HSE gives the CoFeSi(010) surface [Pnma, no. 62] (5.6 Å slab) a magnetic moment of 1.44 μB per atom.
PBEsol+DMFT predicts that a neutral Rh vacancy (V(Rh)) in In5RhSc [P4/mmm, no. 123] (periodic cell with 28 atoms) has a maximum long-time d-shell magnetic moment in the paramagnetic phase of 0.055 μB and a largest instantaneous d-shell magnetic moment of 1.127 μB.